Computed values

W2Mo2Si7Ge in #107
functional: DFT-PBEsol
remark: without LO-TO splitting
highest optical phonon frequency at Γ: 432 1/cm

BaN6 in Fddd, on the lattice of CaN6
functional: DFT-PBEsol
remark: without LO-TO splitting
highest optical phonon frequency at Γ: 2246 1/cm

Cd4Zn3S6Se in #160, +1% biaxial (0001) strain at constant perpendicular cell length
functional: DFT-HSE06
remark: without LO-TO splitting
highest optical phonon frequency at Γ: 325 1/cm

LaAuF6 in Fm-3m
functional: SevenNet-l3i5 (machine-learned potential)
remark: without LO-TO splitting
highest optical phonon frequency at Γ: 588 1/cm

CsCuF5 in #12, lattice parameters set to CsAgF5 values
functional: PET-MAD-S 1.6 (machine-learned potential)
remark: without LO-TO splitting
highest optical phonon frequency at Γ: 671 1/cm

TiRuWN3 in #174
functional: MACE-MPA-0 (machine-learned potential)
remark: without LO-TO splitting
highest optical phonon frequency at Γ: 427 1/cm

MgCu2GeTe3Se in #8, lattice parameters set to MgCu2SiTe3Se values
functional: DFT-PBEsol
remark: without LO-TO splitting
highest optical phonon frequency at Γ: 282 1/cm

RuO4 in I-42m, at 3 GPa
functional: r2SCAN+D3(BJ)
remark: without LO-TO splitting
highest optical phonon frequency at Γ: 971 1/cm